Nb3TaN4 in Pmmm
functional: DFT (PBEsol)
DOS within ~0.2 eV of E_F: 0.419 states/eV per atom

VOSe in Cmmm
functional: DFT (PBE)
DOS within ~0.2 eV of E_F: 0.426 states/eV per atom
spin polarisation of the electronic states near the Fermi level: 76.54 %
max. atomic spin moment m_s: 1.413 Bohr magnetons

InAuO2 in P4mm
functional: r2SCAN meta-GGA
DOS within ~0.2 eV of E_F: 0.537 states/eV per atom
mean Fermi speed: 2.253 10⁵ m/s

EuTiO3 in Pm-3m, at 6 GPa
functional: DFT (PBEsol)
remark: doubtful
DOS within ~0.2 eV of E_F: 0.717 states/eV per atom
spin polarisation of the electronic states near the Fermi level: 74.01 %

Ru4NbTaTi2 in P4/mmm
functional: WC
remark: doubtful
DOS within ~0.2 eV of E_F: 0.870 states/eV per atom

Ni4GeSi3 in R3
functional: DFT (PBEsol)
DOS within ~0.2 eV of E_F: 0.340 states/eV per atom

PdPt3GeSi3 in Pm, +2% uniaxial strain along [010], other dimensions held
functional: DFT (PBE)
DOS within ~0.2 eV of E_F: 0.253 states/eV per atom

Ni3Pt3FeCr in P-4m2
functional: DFT (PBEsol)
DOS within ~0.2 eV of E_F: 1.176 states/eV per atom
spin polarisation of the electronic states near the Fermi level: 20.59 %
max. atomic spin moment m_s: 3.055 Bohr magnetons

HfCo2Si2 in I4/mmm
functional: LDA (VWN)
DOS within ~0.2 eV of E_F: 0.508 states/eV per atom

NbCsSe3 in Pm-3m
functional: r2SCAN meta-GGA
DOS within ~0.2 eV of E_F: 0.436 states/eV per atom

Pb2SiGe3 in Cm, +3.6% uniaxial strain along [001]
functional: RPBE
DOS within ~0.2 eV of E_F: 0.111 states/eV per atom

Ru2YP2 in I4/mmm, +2% uniaxial strain along [001], other dimensions held
functional: LDA (VWN)
DOS within ~0.2 eV of E_F: 0.378 states/eV per atom